Calculated properties

* α-cristobalite SiO2(101) with 4.9 single silanols per nm², band of the Si-O stretch of OH bonded to Si (mixed with the motion of the slab's own bonds; 4 modes per cell) at the reacting site after the step In-O-H* + HfCl4 → In-O-HfCl3* + HCl (earlier: InMe3 binds at O-H and loses Me as CH4, then H2O replaces the grafted group's Me with OH, releasing CH4 (twice)), 1.6 nm² cell: rev-vdW-DF2 (remark: the product may have lower forms) mean length of the bonds involved in the stretch 1.633 Å